DFT results

crystal	symmetry	case	functional	remark	result
aqueous cleavage of the Si-O bond of SiF3-OAs(OH)2 (a cluster model of arsenic-doped oxide) by HF with H3O⁺	-	3 further explicit waters, etchant at 1 mol/L, its parts already together, associative path	r²SCAN-D4/SMD//B3LYP-D4	this method missed its lab check	relative Gibbs energy of the pre-reactive complex (25 °C, separated reactants as zero) 18.6 kJ/mol; Gibbs free energy of the first transition state (Si-F bond formation and H transfer) relative to the separated reactants at 25 °C 27.9 kJ/mol; G(first intermediate, adduct) − G(separated reactants) at 25 °C 4.0 kJ/mol; G(TS2, 2 H transfers) − G(separated reactants) at 25 °C 11.2 kJ/mol; Gibbs free energy of the second intermediate (adduct) relative to the separated reactants at 25 °C 14.4 kJ/mol; Gibbs free energy of TS3 (Si-O bond formation) relative to the separated reactants at 25 °C 25.3 kJ/mol
reduced-density amorphous InGaZnO4 (ρ = 4.75 g cm⁻³)	-	Zn atom (neighbours O at 1.89, 1.94 and 2.16 Å; H at 1.82 Å; nearest metal Zn at 2.83 Å; 1.82 Å from the defect) at an O vacancy holding two H (charge 0; as two H on metals; the missing O was bonded to 1 In and 3 Zn; nearest metals Zn at 1.9 Å, In at 2.0 Å, Zn at 2.1 Å, Zn at 2.9 Å and Zn at 3.1 Å)	r²SCAN ΔSCF	not checked against measurements; a learned potential made the glass	ΔBE(Zn 2p) relative to the Zn mean in the defect-free film 0.41 eV
Zn at the fcc Rh Σ5 (310)[001] symmetric tilt GB	-	one solute atom per 0.91 nm²	r2SCAN	not checked against measurements	surface segregation energy from a substitutional site in bulk Rh, solute left at its as-cleaved site (negative if bound) -0.33 eV
iridium monosilicide	Pnma	jump of one host Ir atom into a neighboring Ir vacancy, 2.83 Å jump with fractional vector -0.5, 0, 0.09	r2SCAN	not checked against measurements; the crystal distorts easily, so it may depend on the cell; may depend on the cell's size; another atom leaves its site on the way	migration barrier 2.76 eV
rock salt ZnO	-	stress-free	LDA	the same calculation in r2SCAN+rVV10 missed its lab check	energy referenced to the wurtzite polymorph 216.7 meV per formula unit
amorphous In-Ga-Zn oxide (In:Ga:Zn = 1:2:1)	-	O atom (bonded to 3 Ga; 2.58 Å from the defect) at an O vacancy holding two H (charge +2; as one H on metal and a hydroxyl; the missing O was bonded to 2 In, 1 Ga and 1 Zn; nearest metals Zn at 2.0 Å, Ga at 2.1 Å, In at 2.5 Å, In at 2.9 Å and Ga at 3.2 Å)	r2SCAN	such values missed their lab check; a learned potential made the glass	¹⁷O QCC (C_Q) 5.35 MHz; asymmetry parameter of the nuclear quadrupole interaction 0.04
OH-terminated α-Al2O3(0001) with 15.3 bridging OH nm⁻²	-	band of the C-C stretch of CH bonded to two C (the higher in wavenumber of 2 such; one mode per cell) at the reacting site after the step O-H* + Hf(MeCp)2Me(OMe) → O-Hf(MeCp)2(OMe)* + CH4, 1.4 nm² cell	PBEsol	not checked against measurements; the product may have lower forms; rough, from few k-points	absolute IR intensity A per cell (E ∥ surface, both directions summed) 3.2 km/mol
ClF3 on a Si(100)-(2×1) slab whose dimers each hold one NH2 and one H, with all NH2 on the same side of the row	-	coverage 0.85 per nm², reacted: split into Cl (on Si) and 3 × F (on Si), 3 Cl-F bonds opened	r²SCAN+rVV10	not checked against measurements; other products may be lower	energy change on reactive adsorption of the gas-phase molecule (negative if exothermic) -11.19 eV
CaF2-type nickel disilicide	-	-	r2SCAN	not checked against measurements	Ni-s fraction of the projected DOS at the Fermi energy 1 %; Ni p-state weight in the summed PDOS at E_F 4 %; PDOS_Ni-d(E_F)/ΣPDOS(E_F) 38 %; Si-s fraction of the projected DOS at the Fermi energy 32 %; Si p-state weight in the summed PDOS at E_F 24 %; PDOS_Si-d(E_F)/ΣPDOS(E_F) 2 %
dried amorphous SiO2, with strained, exposed Si and 1.4 free OH per nm²	-	C atom (bonded to 2 C and N) of intact adsorbed aniline, coverage 0.69 per nm²	PBEsol ΔSCF on r²SCAN+rVV10 geometries	its lab check passed, but had no case like this; one small patch, and a learned potential made the glass; the surface is metastable, as it has a lower form	C 1s XPS binding energy referred to the vacuum level of the surface before adsorption and calibrated to a single measured peak 292.14 eV
gas-phase dissociative electron attachment e⁻ + PH(iPr) → PH + iPr⁻	-	-	r²SCAN-D4//ωB97X-D3(BJ)	not checked against measurements	0 K thermochemical limit for the reaction 2.87 eV
gaseous AlCpH	-	name: (cyclopentadienyl)hydridoaluminium	ωB97M-V//ωB97X-D3(BJ)	-	aluminum 3p content of the orbital containing the added electron in the rearranged negative ion 40 %; aluminum 3s content of the orbital containing the added electron in the rearranged negative ion 39 %; hydrogen 1s content of the orbital containing the added electron in the rearranged negative ion 16 %; root-mean-square (RMS) radius of the attached electron's orbital in the structurally rearranged anion 2.0 angstrom